First-principles data

With r2SCAN+rVV10, we obtain for NH₃ adsorbed on GaAs(100)-(2×2), ending in As dimers with one H each (coverage 0.78 per nm², intact) a shortest nonbonded H···As distance between adsorbate H and surface As of 2.96 Å and a largest Δd(N-H) on adsorption of 0.003 Å.